Computed values

Calculations on a RhCu₂SiSe₄(101) slab (I-42m) with RPBE yield a CO adsorption energy (RPBE) of -1.34 eV.
With RPBE, we obtain for the (0001) surface of Nb2GeC MAX phase (P63/mmc) a CO adsorption energy (RPBE) of -2.03 eV.
Calculations on a D022 Pt₃Ta(112) slab (I4/mmm) with RPBE yield a CO adsorption energy (RPBE) of -1.14 eV.
Calculations on the (0001) surface of La2Ir (R-3m) (slab: large) with RPBE yield a CO adsorption energy (RPBE) of -0.68 eV.
Calculations on an ordered Hf₀.₅Ti₀.₅Ru(110) slab (Fm-3m) with RPBE yield a CO adsorption energy (RPBE) of -2.03 eV.
Calculations on an Y₇CaSi₈Te₂₄(0001) slab (P312) with RPBE yield a CO adsorption energy (RPBE) of -0.01 eV.
Calculations on an Al₂Ga₂Rh₂Mn(01-15) slab (R-3m) with RPBE yield a CO adsorption energy (RPBE) of -1.05 eV.
Calculations on a SnPtPd₅Si₂(230) slab (P2₁2₁2₁) with RPBE yield a CO adsorption energy (RPBE) of -1.06 eV.
Calculations on a Bi₄CuNiMg₂Sm₂(01-18) slab (R3m) with RPBE (remark: relaxed again to a volume 12% larger than its try's) yield a CO adsorption energy (RPBE) of -1.51 eV.
With RPBE, we obtain for the (112) surface of CaPdAs (I41md) a CO adsorption energy (RPBE) of -0.97 eV.
With RPBE, we obtain for the (001) surface of ScTaN (P4/nmm) (slab: large) a CO adsorption energy (RPBE) of -0.43 eV.
With RPBE, we obtain for AgRhMg₂Sb₂ (I-42d) a CO adsorption energy (RPBE) of -1.31 eV.
With RPBE, we obtain for the (001) surface of Nb12N13 (C2/m) a CO adsorption energy (RPBE) of -0.99 eV.